* half-Heusler YNiBi: LDA Poisson's ratio (Hill average) 0.250, longitudinal speed of sound in a polycrystal 4.419 km/s, transverse speed of sound in a polycrystal 2.550 km/s, elastic Debye temperature 304.6 K
* As1 F1 W1 [P6̄m2], on the lattice of WPF: rev-vdW-DF2 mean distance to the nearest neighbour 2.491 Å, mean distance from the As site to its 9 nearest neighbours 2.771 Å
* Al1 Fe3 Ge1 [Pm3̄m]: PBEsol volume 15.6 Å³ per atom
* Co3 Ge1 Pd3 Si2 [P6̄]: MACE-MPA-0 (machine-learned potential) bulk modulus 176 GPa
* ordered WS₀.₅Se₀.₅Te [P3m1], +1.5% biaxial strain in the (0001) plane: LDA (remark: doubtful: the gap is so narrow that the bands may be inverted) mean electron effective mass 0.57 electron masses
* InGaSc2N4 [P3m1]: PET-OMAD-S (machine-learned potential) volume 13.8 Å³ per atom
* Fe2CoNi [P4/mmm], +1% biaxial strain in the (001) plane, other dimensions held: LDA mean distance to the nearest neighbour 2.418 Å, shortest distance from Co to its first shell of neighbours 2.412 Å, longest distance from Co to its first shell of neighbours 2.438 Å
* HfTe2 [P-3m1], +2.4% uniaxial strain along [0001]: rev-vdW-DF2 volume 31.3 Å³ per atom
* Cu1 Li2 Sb1 [Fm3̄m]: PBE+D4 density of states within about 0.2 eV of the Fermi level 0.321 states/eV per atom, mean Fermi velocity 6.455 10⁵ m/s, elastic constant C11 40.33 GPa, elastic constant C12 57.14 GPa, elastic constant C44 54.73 GPa
* Co1 Ni1 Si4 [C2/m], -4.5% biaxial strain in the (010) plane, other dimensions held: LDA density of states within about 0.4 eV of the Fermi level 0.160 states/eV per atom, energy relative to the unstrained cell 80.19 meV/atom, mean in-plane stress, positive in tension -26.13 GPa
* ordered Mg₀.₂Cd₀.₈O [Cm]: HSE03 computed smallest direct gap 1.289 eV
* Ni7Pd [Fm-3m]: PBEsol density of states within about 0.2 eV of the Fermi level 1.623 states/eV per atom, spin polarisation near the Fermi level -79.51 %, largest spin moment on one atom 0.707 μB
* AlPO4 [I-4]: PBEsol mean electron effective mass 0.56 electron masses
* In2AlP2Sb [I-4m2]: LDA lowest optical phonon at the zone centre (negative if imaginary) 43.66 cm⁻¹
* cubic indium nitride, at 3 GPa: PBEsol computed band gap 0.00 eV [experiment: InN (zincblende, F-43m) at ambient pressure: band gap = 0.61 eV (direct)]
* Na3As-type lithium phosphide, -0.5% biaxial strain in the (11-20) plane: PBEsol energy relative to the unstrained cell 0.247 meV/atom, mean in-plane stress, positive in tension -0.530 GPa